Computed values

## Si(100)-(2×1), with one H on each dimer atom, band of the bend of CH bonded to two C and Hf (mixed with the C-C stretch of CH bonded to two C and Hf; the 4th highest in wavenumber of 6 such; 2 modes per cell) at the reacting site after the step Si-H* + HfCp(NMe2)3 → Si-Hf(C5H5)(NMe2)2* + HNMe2, 1.2 nm² cell
rev-vdW-DF2 results
remark: not checked against measurements; the product may have lower forms
integrated IR absorption intensity per cell, polarised along the surface normal: 8.1 km/mol

## interstitial H in amorphous In-Ga-Zn oxide (In:Ga:Zn = 4:1:1), 174-atom sample no. 7, Fermi level at the conduction band minimum, against ½H2
r²SCAN results
remark: a learned potential made the glass; not checked against measurements; corrected for the glass's own relaxation
formation energy of the most favorable site in the +1 charge state: -1.37 eV

## short-circuited SrRuO3/BaTiO3/SrRuO3 (001) capacitor with a tetragonal P4mm film and RuO2-terminated electrodes, 17 cation layers, BaO-terminated, -2% biaxial strain, cubic perovskite SrRuO3 strained to match the film, abrupt interfaces, single domain
spin-polarized r2SCAN+rVV10 on geometries relaxed without spin results
remark: the same calculation in r2SCAN+rVV10 missed its lab check; sensitive to spin; carriers spilled into the film in r2SCAN+rVV10, so barriers and fields reflect a pinned band edge, not the interface; includes any change in the interface's bonding
electron barrier with polarization pointing away from the electrode minus that with it pointing toward the electrode: 1.16 eV

## single Ti adatom on bare TiN(111), ending in Ti, unreacted with the surface
RPBE results
remark: the same calculation in r2SCAN+rVV10 missed its lab check; the program warned about an electronic state; the slab's magnetism may be an artefact
adatom binding energy Eb, free-atom reference (positive = bound): 4.20 eV

## gas-phase reaction Ru(acac)2(cod) → Ru(acac)(cod) + acac, acac: acetylacetonato, cod: 1,5-cyclooctadiene
PBE0-D3(BJ) results
remark: not checked against measurements
BDE_298: 267.9 kJ/mol
entropy of reaction, ΔS_rxn (T = 298 K, P = 1 bar): 239 J/(mol K)

## non-crystalline InGaZnO4, O atom (bonded to 1 In, 1 Ga and 2 Zn; 3.12 Å from the defect) at an O vacancy holding one H (charge +1; as H on metal; the missing O was bonded to 3 In; nearest metals In at 2.0 Å, In at 2.1 Å, In at 2.3 Å, Zn at 3.1 Å and In at 3.1 Å)
r²SCAN results
remark: such values missed their lab check; a learned potential made the glass
¹⁷O quadrupole coupling constant (C_Q): 2.24 MHz
electric field gradient asymmetry parameter: 0.36

## pristine C54 TiSi2(001), surface Ti atom (bonded to 8 Si, and to N of the adsorbate; 0.1 Å above the adsorbate-free surface's top heavy atom) beside intact adsorbed HNMe2, adsorbate coverage of 0.64 per nm²
r2SCAN ΔSCF on r2SCAN+rVV10 geometries results
remark: its lab check passed, but had no case like this; the thin slab distorts; the surface is metastable, as it has a lower form
ΔEB(Ti 2p3/2) relative to the substrate line: 0.70 eV
initial-state term of ΔEB(Ti 2p3/2) relative to the substrate line: 1.06 eV
relaxation contribution to the Ti 2p3/2 chemical shift with respect to the substrate peak: -0.36 eV

## (101) surface of α-cristobalite SiO2 with 4.9 single silanols per nm², after replacing 4.9 OH per nm² with F, lateral cell area of 1.63 nm²
r2SCAN+rVV10 results
ΔE_vac vs. the unmodified surface (referenced to the potential deep in the slab): 1.08 eV